r2SCAN+rVV10 predicts that CaTiO3 perovskite (2 Nb_Ti + 1 Ca vacancy per 8 f.u.) (most favorable arrangement found, cell and ions relaxed, space group P1, referred to pseudo-cubic axes a ≤ b ≤ c) (remark: not checked against measurements; the perovskite cell's tilts and polarity may come from its cation order) has an average cation–anion–cation bond angle between linked octahedra of 154.1 deg and a largest deviation of α, β or γ from 90° of 1.1 deg.
r2SCAN+rVV10 predicts that perovskite CaTiO3 with 1 Sr for Ca and 1 Zr for Ti in 8 formula units (one quasi-random cell, stress-free, space group P1, pseudocubic axes a ≤ b ≤ c) (remark: not checked against measurements; the perovskite cell's tilts and polarity may come from its cation order) has an average cation–anion–cation bond angle between linked octahedra of 154.4 deg and a largest deviation of α, β or γ from 90° of 0.8 deg.
DFT-LDA gives RP Sr5Sn4O13 (unstressed polar Cmc2₁ phase, ideal Ruddlesden-Popper axes with a ≤ b) (remark: not checked against measurements) an average cation–anion–cation bond angle between linked octahedra of 156.6 deg and a largest deviation of α, β or γ from 90° of 0.1 deg.